{"compound": "B4 Fe3 Ni1", "space_group": "Pm", "system": "ε_biax = +1.6% in the (010) plane", "method": "PET-OMat-S (machine-learned potential)", "volume [Å³ per atom]": 8}